Calculated properties

compound & symmetry & case & functional & remark & result \\
\hline
PbFCl-type PrOCl & - & - & r2SCAN & - & phonon cutoff frequency 557 1/cm; frequency of the uppermost LO branch as q → 0 545 1/cm; average phonon frequency 236 1/cm; Debye temperature θ$_{D}$ from the average phonon frequency 453 K; maximum phonon gap width Δω$_{max}$ 84 1/cm; energy of zero-point lattice vibrations 43.9 meV atom⁻¹ \\
AgInS2 & Pna21 & electrons & HSE06 + spin-orbit coupling & - & Seebeck coefficient at room temperature and a carrier concentration of 1e+18 cm⁻³ -267 μV K⁻¹; Seebeck coefficient at room temperature and a carrier concentration of 1e+19 cm⁻³ -103 μV K⁻¹; Seebeck coefficient at room temperature and a carrier concentration of 1e+20 cm⁻³ -28 μV K⁻¹ \\
Al$_{2}$CaO$_{4}$-II & - & - & r2SCAN & - & root-mean-square displacement of oxygen atoms along a at 298 K 0.097 Å; square root of the b-axis mean-square displacement of O at 298 K 0.090 Å; O c-axis RMS displacement at 298 K 0.090 Å \\
Nb$_{4}$MgO$_{10}$ & P1, No. 1 & - & HSE06 + spin-orbit coupling & - & undoped Seebeck coefficient α at 600 K (scattering rate ∝ DOS) -900 μV K⁻¹; undoped Seebeck coefficient α at 900 K (scattering rate ∝ DOS) -634 μV K⁻¹ \\
Al$_{2}$Fe$_{3}$Si$_{3}$ & P$\bar{1}$, No. 2 & at 300 K & r2SCAN & - & phonon frequency at which cumulative κ$_{lat}$ reaches 50% of the total 96 1/cm; phonon frequency at which cumulative κ$_{lat}$ reaches 90% of the total 252 1/cm \\
Mn2IrS4 & P4122 & - & r2SCAN & without LO-TO splitting & highest-frequency Γ mode without LO–TO splitting 390 1/cm \\
BaBe$_{2}$B$_{2}$O$_{6}$ & Fddd, No. 70 & p-type conduction & HSE06 + spin-orbit coupling & - & Seebeck coefficient at 600 K and a carrier concentration of 1e+18 cm⁻³ 761 μV K⁻¹; Seebeck coefficient at 600 K and a carrier concentration of 1e+19 cm⁻³ 563 μV K⁻¹; Seebeck coefficient at 600 K and a carrier concentration of 1e+20 cm⁻³ 366 μV K⁻¹; Seebeck coefficient at 600 K and a carrier concentration of 1e+21 cm⁻³ 181 μV K⁻¹ \\
CuS$_{3}$O$_{9}$ & Cc, No. 9 & - & r2SCAN and HSE06 & - & elastic tensor component C$_{44}$ 22.7 GPa; elastic tensor component C$_{55}$ 19.0 GPa; elastic tensor component C$_{66}$ 14.8 GPa; elastic tensor component C$_{15}$ -8.6 GPa; elastic tensor component C$_{25}$ 2.4 GPa; elastic tensor component C$_{35}$ 0.5 GPa \\
CaBa$_{2}$B$_{6}$O$_{12}$ & R$\bar{3}$, No. 148 & - & r2SCAN & - & O c-axis RMS displacement at 298 K 0.155 Å; u$_{rms}$,⊥c(O, 298 K) 0.087 Å \\
MoO$_{3}$ & Cmcm, No. 63 & p-type conduction & r2SCAN + spin-orbit coupling & The undoped crystal's own electrons and holes change the coefficient by 10 μV/K or more up to 10¹⁸ per cm³ at 300 K, up to 10²⁰ at 600 K and up to 10²⁰ at 900 K, and the second set's often at heavier doping and lower temperature too. Those values, of which some even have their sign reversed, hang on the gap, and on giving electrons and holes the same relaxation time. r2SCAN usually makes a gap too narrow. HSE06 gives these bands a gap of 1.10 eV & Seebeck coefficient at 900 K and a carrier concentration of 1e+18 cm⁻³ -171 μV K⁻¹; Seebeck coefficient at 900 K and a carrier concentration of 1e+19 cm⁻³ -152 μV K⁻¹; Seebeck coefficient at 900 K and a carrier concentration of 1e+20 cm⁻³ 112 μV K⁻¹; Seebeck coefficient at 900 K and a carrier concentration of 1e+21 cm⁻³ 173 μV K⁻¹ \\
In$_{3}$AsS$_{3}$ & Cm, No. 8 & p-type conduction & r2SCAN + spin-orbit coupling & The undoped crystal's own electrons and holes change the coefficient by 10 μV/K or more up to 10¹⁹ per cm³ at 900 K, and the second set's often at heavier doping and lower temperature too. Those values hang on the gap, and on giving electrons and holes the same relaxation time. r2SCAN usually makes a gap too narrow. HSE06 gives these bands a gap of 1.25 eV & Seebeck coefficient at room temperature and a carrier concentration of 1e+18 cm⁻³ 589 μV K⁻¹; Seebeck coefficient at room temperature and a carrier concentration of 1e+19 cm⁻³ 391 μV K⁻¹; Seebeck coefficient at room temperature and a carrier concentration of 1e+20 cm⁻³ 198 μV K⁻¹; Seebeck coefficient at room temperature and a carrier concentration of 1e+21 cm⁻³ 33 μV K⁻¹ \\
Ca3GeO4Cl2 & Pnma & at 300 K & r2SCAN & - & κ$_{L}$ along a in a single 100 nm grain 0.88 W m-1 K-1; intragranular κ$_{lat}$ along the b axis (grain size 100 nm) 1.5 W m-1 K-1; κ$_{L}$ ∥ c (within one 100 nm grain) 1.2 W m-1 K-1 \\
CdMg$_{5}$O$_{6}$ & C2/m, No. 12 & at 300 K & r2SCAN & - & κ$_{L}$ 9.1 W m-1 K-1; lattice thermal conductivity κ$_{l}$ in the absence of isotopic disorder 9.4 W m-1 K-1; lattice thermal conductivity of a polycrystal with 100 nm grains 5.7 W m-1 K-1; phonon thermal diffusivity 2.8 mm²/s; C$_{V}$ per unit volume 3.22 MJ/(m³ K); heat-capacity-weighted phonon–phonon linewidth in per cent of frequency 1.6 \\
cubic Laves phase Ir$_{2}$La & - & - & r2SCAN & - & average frequency weighted by the La partial VDOS 106 1/cm; average frequency weighted by the Ir partial VDOS 107 1/cm \\
ZnBaSi$_{3}$O$_{8}$ & P$\bar{1}$, No. 2 & - & r2SCAN & - & wavenumber of the most intense infrared band 973 1/cm; intensity of the strongest IR band 1182 km/mol; combined IR intensity of all vibrational modes 8855 km/mol; max. polar LO freq. 1179 1/cm \\
Zn2Ge3O8 & C2/m & - & r2SCAN & - & formation energy from the elements -1.75 eV per atom \\